Calculated properties

Task: estimate the rev-vdW-DF2 on r2SCAN+rVV10 geometries result for the reaction Zr-O + NH3 → Zr-NH2 + H-O of one molecule with one Zr-O bond in non-crystalline ZrO₂ (one bond chosen for a low-lying TS, d(Zr–O) = 2.02 Å, ∠Zr–O–Zr = 130° and 132° from this bond, 6 O on the attacked Zr, 3 Zr on the leaving O) (remark: not checked against measurements; a learned potential made the glass; other bonds change too; the search is unsure in glasses with a metal).
Answer: energy of the pre-reaction complex relative to the gas-phase molecule and the bare glass -0.09 eV

Q: What does r2SCAN+rVV10 give for a surface O atom (bonded to 2 Si; 1.6 Å below the surface's top heavy atom; one of 14 alike) of amorphous SiO2 with 4.1 Si-CH3 per nm² (remark: one small patch, and a learned potential made the glass)?
A: The minimum bond distance r_min(O–Si) is 1.63 Å and the largest bonded O–Si distance is 1.64 Å.

Task: estimate the r2SCAN+rVV10 result for the band of the bend of SiH bonded to Ge and two Si (2 modes per cell) at the reacting site after the step SiH2Cl* → SiH* + HCl(g) (at two bonded surface atoms (Ge-SiH2Cl and Ge-H)) on otherwise H-covered Si(110) (1.3 nm² cell) (remark: not checked against measurements; this method's intensities are noisy on Si and Ge, and weak ones by twofold or more; the product may have lower forms).
Answer: integrated IR absorption intensity per cell, polarised along the surface normal 1.7 km/mol

Q: What does r2SCAN ΔSCF on r2SCAN+rVV10 geometries give for an F atom (in a molecule with no bond to the surface; bonded to C; one of 3 alike) of intact adsorbed CHF3 on bare amorphous InGaZnO4 (coverage 0.86 per nm²) (remark: not checked against measurements; one small patch, and a learned potential made the glass)?
A: The F 1s core-electron binding energy shift (ΔCEBE) relative to F bound to C in an isolated CHF₃ molecule is -0.34 eV, the initial-state part of BE(F 1s) − BE(1s of C-bonded F in CHF₃ gas) is 1.19 eV and the final-state contribution to the F 1s core-level shift relative to F bonded to C in gas-phase CHF₃ is -1.53 eV.

Q: What does r2SCAN-D4//PBE0-D3(BJ) give for the gas-phase reaction LaCl3 + NH3 → LaCl2(NH2) + HCl (remark: not checked against measurements)?
A: The enthalpy of reaction at 298 K is 120.6 kJ mol⁻¹.

Task: estimate the ωB97M-V//ωB97X-D3(BJ) result for the dissociative attachment process e + PBr₂ → Br + PBr⁻ in the gas phase (remark: not checked against measurements).
Answer: thermochemical threshold at 0 K 1.36 eV

Q: What does transition-state theory on rev-vdW-DF2//r2SCAN+rVV10 give for HfCl4 adsorbed on unpassivated (010)-oriented NiSi (Pnma axes, with b the smallest lattice constant) (1.13 nm² supercell, gas pressure 10 Pa) (remark: not checked against measurements; includes a rearrangement of the surface; the slab has a lower form)?
A: The log10 θ_mol,eq (fractional, non-reactive) at 250 °C is 0.0.

Q: What does LAK with a full core hole on r2SCAN geometries give for an O atom (neighbours Ga at 1.84 Å (which has 4 O), Zn at 1.94 Å (5 O), Zn at 2.31 Å (5 O), In at 2.34 Å (6 O)) in amorphous oxide with a metal composition of In:Ga:Zn = 1:3:6 (pristine, quenched model 1, 1 eV broadening, energies calibrated against the measured ZnO peak) (remark: such values missed their lab check; a learned potential made the glass)?
A: The X-ray absorption onset E_onset at the O K edge (0.25 Mb criterion) is 531.75 eV, the E_centroid (O K-edge XAS, 528–548 eV) is 538.51 eV, the oxygen K-edge absorption peak energy (1st of 5 peaks) is 533.4 eV, the energy of the 2nd of 5 maxima in the oxygen K-edge X-ray absorption spectrum is 535.1 eV, the position of the 3rd of 5 oxygen K-edge X-ray absorption peaks is 537.2 eV and the oxygen K-edge absorption peak energy (4th of 5 peaks) is 539.3 eV.